First-principles data

The band of the N-C stretch of CH3 bonded to N (mixed with the C-C stretch of CH3 bonded to C; one mode per cell) at the reacting site after the step (O)2Hf(NEtMe)2* + H2O → (O)2Hf(NEtMe)(OH)* + HNEtMe (earlier: Hf(NEtMe)4 binds at O-H and loses NEtMe as HNEtMe, then the grafted group loses NEtMe as HNEtMe to another O-H) on amorphous SiO₂ with 4.1 OH/nm² (lateral cell size 1.5 nm²) was studied in PBEsol (remark: one small patch, and a learned potential made the glass; the product may have lower forms), where its d_avg of the bonds involved in the stretching mode equals 1.451 angstrom.